Computed values

When a non-defective Ga–O bond near the interface of amorphous SiO2 on the β-Ga2O3(-201) surface (0.0 Å into the β-Ga2O3 from interface 1, total charge 0, reaction: Ga-O + NH3 → Ga-NH2 + H-O) is calculated with HISS (remark: one path at one site in one model; an end point may not be fully relaxed; the climb out of an intermediate well exceeds this barrier; more than one step, with one saddle converged; not checked against measurements), the reverse activation energy is 0.11 eV.

When an ordered alloy with B on 1 of 8 N sites in TiN in Fm-3m (neutral Ti8N7B cell of symmetry Fm-3m, in tension along [100], other stresses relaxed) is calculated with DFT (r2SCAN), the minimum Ti–N distance at maximum stress among atoms that are neighbors in the unstrained crystal is 2.05 Å, the maximum Ti–N bond length at peak stress (bonds as defined in the unstrained crystal) is 2.66 Å, the minimum Ti–B distance at maximum stress among atoms that are neighbors in the unstrained crystal is 2.12 Å and the maximum Ti–B bond length at peak stress (bonds as defined in the unstrained crystal) is 2.24 Å.

We ran r2SCAN+rVV10 on 6-atom Sb cluster on the Rh(111) surface (lowest-energy isomer identified, without surface reaction) (remark: this method missed its lab check; a larger cell may hold a lower, longer shape; the program warned about an electronic state; the slab's magnetism may be an artefact) and found that its binding energy per atom relative to isolated adatoms (positive = bound) is -0.13 eV, its E_(N−1) + E1 − EN (adsorbed clusters and isolated adatom) is -0.48 eV, its average energy per atom needed to remove all atoms of the cluster from the surface to vacuum as free atoms is 4.64 eV, its energy cost of dividing into two surface-bound clusters with 4 and 2 atoms is -0.60 eV and its energy cost of dividing into two surface-bound clusters with 3 and 3 atoms is -0.69 eV.

When a surface Hf atom (bonded to 6 O, and to O of the adsorbate; 1.6 Å below the adsorbate-free surface's top heavy atom) beside intact adsorbed RuCpEt(CO)2 on monoclinic HfO2(-111) hydroxylated to 2.3 bridged and 2.3 terminal OH groups/nm² (adsorption density 0.76 nm⁻²) is calculated with r2SCAN ΔSCF on r2SCAN+rVV10 geometries (remark: its lab check passed, but had no case like this; less sure for a transition metal in a compound), the ΔBE(Hf 4f7/2) vs. the substrate peak is 0.29 eV, the initial-state component of the Hf 4f7/2 binding energy shift with respect to the substrate line is 0.24 eV and the core-hole screening contribution to the Hf 4f7/2 BE shift relative to the substrate signal is 0.05 eV.

We ran optB88-vdW//rev-vdW-DF2 on (CH3)2NNH2* decomposition to CH3N(CH2)NH2* and H* on the (0001) face of ruthenium carrying 2.5 acetylacetonate groups per square nanometer (1.59 nm² cell, acac: acetylacetonate) (remark: the same calculation in rev-vdW-DF2 missed its lab check on clean surfaces' barriers) and found that its activation energy (Ea) relative to the adsorbed reactant state is 0.56 eV.

When the band of the antisymmetric deformation of CH3 bonded to C (2 modes per cell) at the reacting site after the step O-H* + SiMe3(OEt) → O-SiMe2(OEt)* + CH4 on α-cristobalite SiO2(101) with a single-silanol density of 4.9 nm⁻² (cell covering 1.6 square nanometres) is calculated with DFT (PBEsol) (remark: not checked against measurements; the product may have lower forms), the absolute IR intensity A per cell (E-field perpendicular to the surface) is 3.4 km/mol.

When an O atom (neighbours Ga at 1.86 Å (which has 4 O), Ga at 1.86 Å (4 O), In at 2.13 Å (5 O)) in amorphous In-Ga oxide (In:Ga = 1:5) (defect-free, quenched sample 3, 1 eV broadening, energy scale calibrated to ZnO's measured peak) is calculated with r2SCAN with half a core hole (remark: such values missed their lab check; a learned potential made the glass), the leading-edge position of the O K-edge XAS at σ_abs = 0.25 Mb is 532.69 eV, the centre of gravity of the oxygen K-edge X-ray absorption spectrum over 528–548 eV is 538.94 eV, the 1st peak energy in O K-XANES (of 2 peaks) is 536.9 eV and the O K-edge NEXAFS peak energy (2nd peak out of 2) is 539.8 eV.

We ran HSE06 on r2SCAN geometries on an O atom (bonded to 2 In and 1 Zn; 3.96 Å from the defect) at interstitial H (charge +1; as a hydroxyl; nearest metals Ga at 2.4 Å, Ga at 2.6 Å, In at 2.8 Å, In at 3.1 Å and Zn at 3.3 Å) in low-density amorphous InGaZnO4 (5.24 g/cm³) (remark: such values missed their lab check; a learned potential made the glass; includes a lasting rearrangement of the glass) and found that its ¹⁷O quadrupolar coupling constant C_Q is 6.00 MHz.

When an N atom (bonded to H, N and C, and to Cu of the surface) of intact adsorbed tBuNHNH2 on bare Cu(111) surface (adsorption density 1.14 nm⁻²) is calculated with r2SCAN ΔSCF on r2SCAN+rVV10 geometries (remark: not checked against measurements), the core-level N 1s binding-energy shift (relative to N bonded to H, N and C in gaseous tBuNHNH2, after adding the adsorbate-free surface's work function) is 0.28 eV, the initial-state part of the N 1s shift (relative to N bonded to H, N and C in gaseous tBuNHNH2, after adding the adsorbate-free surface's work function) is 3.10 eV and the final-state (screening) part of the N 1s shift (relative to N bonded to H, N and C in gaseous tBuNHNH2, after adding the adsorbate-free surface's work function) is -2.82 eV.

We ran PBEsol on r2SCAN geometries on Ga on Ir's site in IrSi in Pnma (remark: not checked against measurements) and found that its solution energy of Ga relative to bulk Ga and bulk Ir is 1.24 eV.

When MoF6* → MoF5* + F* on Mo(110) precovered with 3.6 CH3/nm² (1.12 nm² of surface per periodic cell) is calculated with rev-vdW-DF2 (remark: this method missed its lab check on clean surfaces' barriers; the saddle is mainly another motion than the bond's breaking; the clean surface's value is doubtful; further bonds break past the saddle), the TS energy shift, covered minus clean surface, gas-referenced is -0.22 eV.

When a vacant O site near the interface of orthorhombic-phase Hf0.5Zr0.5O2(100) on amorphous Al2O3 (a-Al2O3 side, 1.0 Å from interface 2, local coordination 2 Al + 1 Zr) is calculated with hybrid DFT (HSE06) (remark: one site in one model; this method missed its lab check), the A_iso(27Al) of the atom with the highest spin population, q = +1 is 636.7 MHz.

When polar orthorhombic (Pca21) Hf0.5Zr0.5O2 with Sc on 3.12% of the cation sites and H on 1.56% of the anion sites (stress-free, one quasi-random Zr16Hf15ScO63H cell) is calculated with r2SCAN+rVV10, the crystal volume per cation-sublattice site is 33.47 Å3 and the mean polar displacement of the anions from their fluorite sites is 0.285 Å.

When Ge migration by the vacancy mechanism in Ti2CN in I41/amd (an ordered alloy, on Ti's site, paired with a vacancy of Ti) is calculated with PBEsol on r2SCAN geometries (remark: not checked against measurements; activation energies built on it missed their lab check), the 3D migration barrier is 4.10 eV and the E_saddle,max (solute hops) − E_min (solute–vacancy pair) is 1.80 eV.

When Zr (single atom) / free-standing pristine 1L GaSe (activated state for permeation through the membrane) is calculated with r2SCAN+rVV10, the magnitude of z relative to the sheet midplane is 0.34 Å, the QB(Zr) is 1.36 e, the local magnetic moment on the Zr atom from Hirshfeld partitioning is 0.00 μ_B, the M_tot is 0.0 μ_B, the shortest Zr–Se interatomic distance is 2.51 Å and the shortest Zr–Ga interatomic distance is 2.62 Å.

When an O vacancy near the interface of HfO2/SiO2 on Si(001) (1.8 Å from the second SiO2/HfO2 interface, numbered 3, into amorphous HfO2, 3 Hf bonded) is calculated with hybrid DFT (HSE06) (remark: one site in one model; one charge is only metastable; the glass itself may hold the carrier; this method missed its lab check), the configuration coordinate displacement ΔQ for the +1/0 transition is 4.7 amu^½ Å.